DFT results

When CdTbCsSe3 (Cmcm) is measured, the band gap is 2.6 eV (single crystal, (001) face). According to HSE06, CdTbCsSe$_3$ (#63) (remark: 4f levels left out) has a calculated min. direct gap of 3.10 eV.